{"compound": "tetragonal BiGa2As", "space_group": "I-42d", "method": "HSE06+D3", "volume [Å³ per atom]": 25.8}